crystal  space group  system  functional  remark  result
Ca2Hf3O8  C2/m  (100) surface plane, 10.5 Å thin film  r2SCAN meta-GGA  -  avg. NN distance rNN 2.084 angstrom; film thickness measured between the outermost atomic centers 9.109 angstrom; shortest interatomic distance d_min 2.035 angstrom
Sc3Pt2  -  (10-10)-cut slab, around 12 angstroms thick, outermost platinum swapped out for silver  DFT (PBEsol)  -  avg. NN distance rNN 2.708 angstrom; separation of the outermost nuclei along the surface normal 10.51 angstrom; substituent–host NN distance in the slab 2.763 angstrom
ScAu3  Pmmn  (100) surface plane, 7.2 Å thin film  r2SCAN meta-GGA  -  avg. NN distance rNN 2.842 angstrom; film thickness measured between the outermost atomic centers 4.954 angstrom; shortest interatomic distance d_min 2.795 angstrom
KCl2  C2/m  (010) surface plane, 8.6 Å thin film  HSE06 hybrid DFT  -  avg. NN distance rNN 2.610 angstrom; film thickness measured between the outermost atomic centers 6.903 angstrom; shortest interatomic distance d_min 2.013 angstrom
RbCa2Cl5  Immm  (100) surface plane, 4.2 Å thin film  HSE06 hybrid DFT  -  avg. NN distance rNN 2.761 angstrom; film thickness measured between the outermost atomic centers 3.400 angstrom; shortest interatomic distance d_min 2.662 angstrom
AlB2-type chromium diboride  -  (11-20) surface plane, 7.4 Å thin film  DFT (PBEsol)  -  avg. NN distance rNN 1.865 angstrom; film thickness measured between the outermost atomic centers 6.069 angstrom; shortest interatomic distance d_min 1.681 angstrom
Au2In  Cmc21  (100) surface, 8.8 Å film  DFT (PBEsol)  doubtful: the cells may differ in a second way, such as a distortion that only some of them made, so their differences needn't come from the stated change  avg. NN distance rNN 2.820 angstrom; film thickness measured between the outermost atomic centers 7.157 angstrom; shortest interatomic distance d_min 2.817 angstrom
LaAu4AgGa2  R-3m  (11-20) surface plane, 4.4 Å thin film  r2SCAN meta-GGA  -  avg. NN distance rNN 2.693 angstrom; film thickness measured between the outermost atomic centers 3.151 angstrom; shortest interatomic distance d_min 2.607 angstrom
Mg2CdZn2Se5  Imm2  (100) surface plane, 8.2 Å thin film  HSE06 hybrid DFT  -  avg. NN distance rNN 2.467 angstrom; film thickness measured between the outermost atomic centers 6.668 angstrom; shortest interatomic distance d_min 2.393 angstrom
diiron carbide  -  (010)-cut slab, around 10 angstroms thick, outermost iron swapped out for chromium  DFT (PBEsol)  -  avg. NN distance rNN 1.892 angstrom; separation of the outermost nuclei along the surface normal 9.037 angstrom; substituent–host NN distance in the slab 1.986 angstrom
SnNb2O6  C2/c  (001) surface, 5.6 Å film  HSE06 hybrid DFT  -  avg. NN distance rNN 1.886 angstrom; film thickness measured between the outermost atomic centers 5.711 angstrom; shortest interatomic distance d_min 1.718 angstrom
sodium trifluorocuprate  Pnma  (100) surface plane, 5.6 Å thin film  HSE06 hybrid DFT  -  avg. NN distance rNN 1.950 angstrom; film thickness measured between the outermost atomic centers 4.659 angstrom; shortest interatomic distance d_min 1.839 angstrom